DFT results

We ran transition-state theory on ωB97M-V//r2SCAN+rVV10 on the reaction O-SiHCl2* + H2O → O-SiHCl(OH)* + HCl (co-reactant's ligand exchange; following O-H* + SiHCl3 → O-SiHCl2* + HCl; the grafted Si is bonded to one O of the surface) on α-cristobalite SiO2(101) with 4.9 single silanols per nm² (1.63 nm² cell) (remark: r2SCAN+rVV10 missed its lab check on barriers) and found that its log rate (base 10, s⁻¹ per free site) with the gas at 1 Torr as the initial state, at 100 °C is 2.6, its log rate (base 10, s⁻¹ per free site) with the gas at 1 Torr as the initial state, at 200 °C is 2.4, its log rate (base 10, s⁻¹ per free site) with the gas at 1 Torr as the initial state, at 300 °C is 2.3, its log rate (base 10, s⁻¹ per free site) with the gas at 1 Torr as the initial state, at 400 °C is 2.2, its log10(k/s⁻¹) from the adsorbed state at 100 °C is 6.5 and its log10(k/s⁻¹) from the adsorbed state at 200 °C is 7.7.